Within M11-L, B4P2AsSb in Amm2 is found to have a hole eff. mass (directional harmonic avg.) of 0.263 m_0.